BaN2 [C2/c]
functional: optB88-vdW
formation energy from the elements: -0.98 eV/atom
measured: formation enthalpy -41 kcal/mol (298 K)

Na8Tl2Cl3F5Br2 [Pm]
functional: PET-MAD-S 1.6 (machine-learned potential)
formation energy from the elements: -2.21 eV/atom

MgGeO₃ [C2/m]
functional: MACE-MPA-0 (machine-learned potential)
formation energy from the elements: -2.18 eV/atom
measured: MgGeO3 (phase not stated): formation enthalpy -1208.3 kJ/mol (298 K)

ZrGeSi₄O₁₂ [C222]
functional: r²SCAN
formation energy from the elements: -2.84 eV/atom

Al2In2Sb3As [Cmm2]
functional: MACE-MPA-0 (machine-learned potential)
formation energy from the elements: -0.18 eV/atom

ordered Sn₀.₅Si₀.₅O₂ [C222₁]
functional: GGA-PBE
remark: doubtful: it includes the strain energy of another functional's geometry
formation energy from the elements: -2.05 eV/atom

ordered In₀.₅Ga₀.₅S [R3m]
functional: LDA
remark: doubtful: it includes the strain energy of another functional's geometry
formation energy from the elements: -0.73 eV/atom

InSb2Se4Br [C2/m], sheet, 1 layer
functional: LDA
remark: doubtful: it includes the strain energy of another functional's geometry
formation energy from the elements: -0.39 eV/atom